When Zn_Al substitutional defect at the 180° DW on (10-10) in wz-AlN (zigzag IDB* wall, defect charge q = -1, A_wall = 185 Å² per defect, flat-wall switching path) is calculated with r2SCAN+rVV10 (remark: not checked against measurements; uncorrected for its images' field, which can attract the wall), the barrier for the wall to step through the defect (easier direction) is 5.646 eV, the barrier for the wall to step through the defect (harder direction) is 5.874 eV, the highest overall climb for the wall to pass the defect (easier direction) is 6.128 eV and the highest overall climb for the wall to pass the defect (harder direction) is 6.143 eV. When Cr in place of Ga at the 180° domain wall on (21-30) in wurtzite GaN (an IDB* with a kink every 2½ cells, whose step moves those kinks, charge 0, one defect per 87 Å² of wall) is calculated with PBEsol on r2SCAN+rVV10 geometries (remark: not checked against measurements), the barrier for the wall to step through the defect (easier direction) is 0.939 eV, the barrier for the wall to step through the defect (harder direction) is 0.959 eV, the highest overall climb for the wall to pass the defect (easier direction) is 1.384 eV, the highest overall climb for the wall to pass the defect (harder direction) is 1.388 eV and the barrier for the same area of wall without the defect is 1.095 eV. When Fe in place of Ti at the 180° domain wall on (110) in tetragonal PbTiO3 (with a and b clamped to SrTiO3, charge -1, defect at (0.5, 0.5, 0.5) of the non-polar parent's cell, one defect per 91 Å² of wall) is calculated with PBEsol on r2SCAN+rVV10 geometries (remark: not checked against measurements; uncorrected for its images' field, which can attract the wall), the barrier for the wall to step through the defect (easier direction) is 0.155 eV, the barrier for the wall to step through the defect (harder direction) is 0.155 eV, the highest overall climb for the wall to pass the defect (easier direction) is 0.347 eV and the highest overall climb for the wall to pass the defect (harder direction) is 0.347 eV.